First-principles data

low-density amorphous InGaZnO<sub>4</sub> (5.53 g/cm³), O atom (bonded to 1 In, 1 Ga and 1 Zn; 2.78 Å from the defect) at interstitial H (charge -1; as H on metal; nearest metals Zn at 1.6 Å, Zn at 1.7 Å, Zn at 2.5 Å, Zn at 2.9 Å and Zn at 3.1 Å) by LAK on r2SCAN geometries (remark: such values missed their lab check; a learned potential made the glass; usually not the lowest form at this charge; includes a lasting rearrangement of the glass) -> ¹⁷O NMR quadrupolar coupling parameter C_Q 4.18 MHz